First-principles data

- monolayer MoSe2/Cu3Au(111) interface: r2SCAN+rVV10 work per unit area to rigidly separate the interface 0.689 J/m2, equilibrium interlayer distance deq 2.705 Å, contact work function 5.194 eV, sheet-induced vacuum level shift -0.773 eV
- monolayer SnS/Td-MoTe2 interface: r2SCAN+rVV10 work per unit area to rigidly separate the interface 0.321 J/m2, equilibrium interlayer distance deq 3.227 Å, contact work function 4.642 eV, sheet-induced vacuum level shift -0.015 eV
- monolayer GaTe/Pt(100) interface: r2SCAN+rVV10 work per unit area to rigidly separate the interface 1.564 J/m2, equilibrium interlayer distance deq 2.313 Å, contact work function 5.820 eV, sheet-induced vacuum level shift -1.353 eV
- monolayer GaTe/TiN(100) interface: r2SCAN+rVV10 work per unit area to rigidly separate the interface 0.517 J/m2, equilibrium interlayer distance deq 3.234 Å, contact work function 2.814 eV, sheet-induced vacuum level shift 0.961 eV